Computed values

Formula & Case & Method & Remark & Conversion energy ΔE_conv [eV] \\
\hline
(110)-oriented rutile SnO2 with a bare surface & reaction Sn* + 2 B(CH3)3(g) → [2 B in Sn's place, with 2 CH3 adsorbed]* + Sn(CH3)4(g) at a top Sn atom (originally bonded to 5 O), 1.29 nm² supercell & RPBE//r2SCAN+rVV10 & not checked against measurements; a state may be metastable; sensitive to the slab's thickness & -2.40 \\
pristine monoclinic ZrO2(-111) & reaction Zr* + GeCl4(g) → [1 Ge in Zr's place]* + ZrCl4(g) at a top Zr atom (originally bonded to 6 O), 1.33 nm² supercell & ωB97M-V//r2SCAN+rVV10 & not checked against measurements & 2.51 \\